Simulation summary

Be12Pt intermetallic in I4/mmm, tetragonal / PET-OMat-S (machine-learned potential) / formation energy from the elements: -0.13 eV per atom
W2Sn2Se3Te5 in P3m1, trigonal / BLYP (remark: doubtful: it includes the strain energy of another functional's geometry) / formation energy from the elements: 0.06 eV per atom
Ta2NbMoP4 (tantalum niobium molybdenum phosphide) in Pmm2, orthorhombic / GGA-PBEsol / formation energy from the elements: -0.97 eV per atom
Cd2HgZn3S6 (cadmium mercury zinc sulfide) in P3m1, trigonal / GGA-PBE / formation energy from the elements: -0.65 eV per atom
CdSnSeTe in P3m1 / PET-MAD-S 1.6 (machine-learned potential) / formation energy from the elements: -0.39 eV per atom
LaRh2InPb intermetallic in I4mm, tetragonal / MACE-MPA-0 (machine-learned potential) / formation energy from the elements: -0.42 eV per atom
BaSrZrGeO6 in F-43m, cubic / SCAN (remark: doubtful: it includes the strain energy of another functional's geometry) / formation energy from the elements: -3.11 eV per atom
GdSBr in P21/c, monoclinic / PBE+U / formation energy from the elements: -2.32 eV per atom
CoZnSnO4 (cobalt zinc tin oxide) in Imma, orthorhombic / PBE+U / formation energy from the elements: -1.80 eV per atom
Ga4PAsSb2 in I-4, tetragonal / DFT-LDA / formation energy from the elements: -0.22 eV per atom
YGa4BN6 in P3m1, trigonal / rSCAN (remark: doubtful: it includes the strain energy of another functional's geometry) / formation energy from the elements: -0.56 eV per atom
HgZn3S3Se in P3m1, trigonal / GGA-PBEsol / formation energy from the elements: -0.59 eV per atom
MnZnBr4 (manganese zinc bromide) in P2/m, monoclinic / rev-vdW-DF2 / formation energy from the elements: -1.01 eV per atom
In5GaPAs5 in Cm, monoclinic / GGA-PBEsol / formation energy from the elements: -0.20 eV per atom
KScTi2O6 (potassium scandium titanium oxide) in Amm2, orthorhombic / DFT-LDA (remark: doubtful: it includes the strain energy of another functional's geometry) / formation energy from the elements: -3.23 eV per atom
Mg2CdZnO4 (magnesium cadmium zinc oxide) in P3m1, trigonal, P3m1 atomic arrangement with 10% mixed pairs / MACE-MPA-0+D3(BJ) (machine-learned potential) / formation energy from the elements: -2.07 eV per atom